First-principles data

Compound; Space group; Theory; Result
CuFe2(AsO4)2(OH)2; P-1; r2SCAN+U; "Néel temperature 48 K; magnetic transition temperature from mean-field theory (MFT) 86 K; T_CW -93 K"
BaThN2; P63/mmc; r²SCAN; "average Ba Bader charge 1.31 e; average Th Bader charge 2.35 e; average N Bader charge -1.83 e"
Cs2PtC2; P-3m1; r²SCAN; "average Bader volume of Cs 39.0 Å^3; average Bader volume of Pt 34.2 Å^3; average Bader volume of C 16.2 Å^3"
Ca2Pt3Ge5; Ibam; r²SCAN; "reflectance at 450 nm 47 %; reflectance at 550 nm 49 %; reflectance at 633 nm 54 %; reflectance at 650 nm 55 %"
Ba2Sr3As3; P63/mcm; r2SCAN+rVV10; magnetic moment 0.1 μ_B/atom
Ni3Co2Te8; C2/m; r²SCAN; "Ni 3d partial density of states at the Fermi level per eV per Ni atom 0.64; Co 3d partial density of states at the Fermi level per eV per Co atom 0.52; Te 5s partial density of states at the Fermi level per eV per Te atom 0.018; Te 5p partial density of states at the Fermi level per eV per Te atom 0.44"
AgCrO3F; C2/m; r²SCAN; "convex hull distance ΔE_hull 18 meV/atom; cohesive energy 4.18 eV atom⁻¹; mass density 4.27 g/cm3"
Sc8OSe4S3; R-3m; r²SCAN; "Sc 3d partial density of states at the Fermi level per eV per Sc atom 0.65; O 2p partial density of states at the Fermi level per eV per O atom 0.052; Se 4p partial density of states at the Fermi level per eV per Se atom 0.053; S 3p partial density of states at the Fermi level per eV per S atom 0.022"
Ca2AgSi2; C2/m; r²SCAN; "bare plasma frequency ω_pl 3.15 eV; rms Fermi velocity ⟨v_F²⟩^(1/2) 5.20 ×10⁵ m/s; ρ_0λ product 26.6 ×10⁻¹⁶ Ω m²; ω_p,min 2.20 eV; maximum plasma frequency 3.83 eV; electrical resistivity times electron mean free path (ρ·λ) for transport along the best axis 19.2 ×10⁻¹⁶ Ω m²"
LiAuS; Fddd; r²SCAN; "elastic stiffness C44 12.9 GPa; elastic stiffness C55 18.6 GPa; elastic stiffness C66 10.8 GPa"
Y2Ni4RuGe3; P-4m2; r²SCAN; "Y magnetic moment -0.03 Bohr magnetons; Ru magnetic moment 1.15 Bohr magnetons"
V2NiPd6; Fmmm; r²SCAN; "magnitude of the Ni quadrupole coupling constant 12.3 MHz; highest ν_NQR(Ni) 6.65 MHz"
Sc2CoPdGa4; Amm2; r²SCAN; "4s-projected electron count per Ga site in the occupied bands 1.1; normalized first moment of the occupied Ga 4s projected density of states about E_F -6.82 eV; 4p-projected electron count per Ga site in the occupied bands 2.4; normalized first moment of the occupied Ga 4p projected density of states about E_F -3.16 eV"
SrAg2PdF6; P21/c; r²SCAN; elastic stiffness C46 3.7 GPa
LaNdAl2O6; Imm2; r²SCAN; "a-axis electron effective mass 0.52 m₀; m_e* along c 0.67 m₀; electron effective mass along the b axis 0.71 m₀"
Y3CuAl5; P-62m; r²SCAN; "CIELAB lightness L* 79; a* (CIELAB colour) 1; b* value 3; CIELAB chroma 3"